DFT results

The 36 Ga atoms in amorphous Ga-Zn mixed oxide with a molar Ga-to-Zn ratio of 1:1 (quenched structure 5, no defects) was studied in DFT-r2SCAN (remark: such values missed their lab check; a learned potential made the glass), where its average magnitude of the ⁷¹Ga quadrupole coupling constant C_Q over all Ga atoms equals 16.0 MHz, its ⁷¹Ga QCC C_Q (mean magnitude over the 32 atoms with oxygen coordination number 4) equals 16.0 MHz and its ⁷¹Ga QCC C_Q (mean magnitude over the 4 atoms with oxygen coordination number 5) equals 15.4 MHz. The 24 Ga atoms in amorphous In-Ga mixed oxide with a molar In-to-Ga ratio of 2:1 (quenched structure 4, no defects) was studied in HSE06 on r2SCAN geometries (remark: such values missed their lab check; a learned potential made the glass), where its average magnitude of the ⁷¹Ga quadrupole coupling constant C_Q over all Ga atoms equals 18.8 MHz, its ⁷¹Ga QCC C_Q (mean magnitude over the 7 atoms with oxygen coordination number 4) equals 20.4 MHz and its ⁷¹Ga QCC C_Q (mean magnitude over the 16 atoms with oxygen coordination number 5) equals 18.5 MHz. The 48 Ga atoms in amorphous In-Ga mixed oxide with a molar In-to-Ga ratio of 1:2 (quenched structure 7, no defects) was studied in DFT-r2SCAN (remark: such values missed their lab check; a learned potential made the glass), where its average magnitude of the ⁷¹Ga quadrupole coupling constant C_Q over all Ga atoms equals 16.9 MHz, its ⁷¹Ga QCC C_Q (mean magnitude over the 31 atoms with oxygen coordination number 4) equals 17.3 MHz, its ⁷¹Ga QCC C_Q (mean magnitude over the 14 atoms with oxygen coordination number 5) equals 16.4 MHz and its ⁷¹Ga QCC C_Q (mean magnitude over the 3 atoms with oxygen coordination number 6) equals 15.2 MHz.